Simulation summary

When monoclinic Ti6Al2PN in C2/m is calculated with PET-OMat-S (machine-learned potential), the volume is 15.5 Å³/atom. When C8H10Se4 in P21 is calculated with rVV10, the formation energy is 0.04 eV/atom.